First-principles data

formula; method; remark; result
Mg3Sb2(0001) (P-3m1) on top of Cu2CdSnS4(001) (I-42m); r2SCAN+rVV10; -; "work per unit area to separate the interface into two free surfaces 0.73 J m-2; shortest distance across the interface 2.52 Å; interface dipole barrier -0.21 eV"
Mo3Ga(111) (Pm-3n) on top of Ir(111) (Fm-3m); r2SCAN+rVV10; -; "work per unit area to separate the interface into two free surfaces 5.40 J m-2; shortest distance across the interface 2.54 Å; contact potential difference Φ(Mo3Ga) − Φ(Ir) -1.58 eV"
LaB6(111) (Pm-3m) on top of SiO2(101) (I-42d); r2SCAN+rVV10; this method failed a lab check: work of separation; work per unit area to separate the interface into two free surfaces 0.59 J m-2
SrNbO3(010) (Pnma) on top of SrRuO3(010) (Pnma); r2SCAN+rVV10; -; "work per unit area to separate the interface into two free surfaces 3.97 J m-2; shortest distance across the interface 2.10 Å; contact potential difference Φ(SrNbO3) − Φ(SrRuO3) -2.34 eV"